First-principles data

Q: What does r2SCAN give for RbKH2 [R3m]?
A: The electron effective mass m* is 0.49 m₀.

Task: estimate the SOGGA11 result for SnAg2 [C2/c, monoclinic].
Answer: average volume per atom 21.2 Å3/atom

Q: What does PBEsol give for MoSrSe4 [I41/a, tetragonal] (remark: doubtful: the gap is so narrow that the bands may be inverted)?
A: The directional harmonic mean hole mass ⟨1/m_h*⟩⁻¹ is 0.818 m₀.

Q: What does MS-B86bl give for Sr8PtAu [C2/m]?
A: The average volume per atom is 49.4 Å3/atom.